Simulation summary

Task: estimate the rev-vdW-DF2 result for an ordered monolayer of the carboxylic acid C12H24O3 (R-COOH → RCOO* + ½ H2, R = 11-hydroxyundecyl) on clean molybdenum (110) surface (3.58 molecules per nm², 1 per cell) (remark: not checked against measurements).
Answer: surface work function prior to functionalisation 4.86 eV

Task: estimate the optB88-vdW on rev-vdW-DF2 geometries result for an ordered monolayer of the phosphonic acid C12H24F3O3P (R-PO(OH)2 → RPO3H* + ½ H2, R = 12,12,12-trifluorododecyl) on clean copper (111) surface (4.55 molecules per nm², 1 per cell) (remark: not checked against measurements; noisy by about 0.05 eV).
Answer: surface work function prior to functionalisation 5.09 eV

Q: What does optB88-vdW on rev-vdW-DF2 geometries give for an ordered monolayer of the alkyne C20H38 (R-C≡CH → RCC* + ½ H2, R = octadecyl) on clean tungsten (110) surface (3.54 molecules per nm², 1 per cell) (remark: not checked against measurements; noisy by about 0.05 eV)?
A: The surface work function prior to functionalisation is 5.05 eV.

Task: estimate the rev-vdW-DF2 result for an ordered monolayer of the thiol C6H6S (R-SH → RS* + ½ H2, R = phenyl) on bare Ag(111) (3.47 molecules per nm², 1 per cell) (remark: not checked against measurements).
Answer: surface work function prior to functionalisation 4.80 eV

Q: What does optB88-vdW on rev-vdW-DF2 geometries give for an ordered monolayer of the thiol C2H6S (R-SH → RS* + ½ H2, R = ethyl) on bare Ru(0001) (3.97 molecules per nm², 1 per cell) (remark: not checked against measurements; noisy by about 0.05 eV)?
A: The surface work function prior to functionalisation is 5.32 eV.

Task: estimate the r2SCAN+rVV10 on rev-vdW-DF2 geometries result for an ordered monolayer of the thiol C2H6S (R-SH → RS* + ½ H2, R = ethyl) on clean gold (111) surface (5.49 molecules per nm², 2 per cell) (remark: not checked against measurements; without the herringbone reconstruction).
Answer: surface work function prior to functionalisation 5.28 eV

Q: What does r2SCAN+rVV10 on rev-vdW-DF2 geometries give for an ordered monolayer of the carboxylic acid C5H10O2 (R-COOH → RCOO* + ½ H2, R = butyl) on clean tantalum (110) surface (4.35 molecules per nm², 1 per cell) (remark: not checked against measurements)?
A: The surface work function prior to functionalisation is 5.01 eV.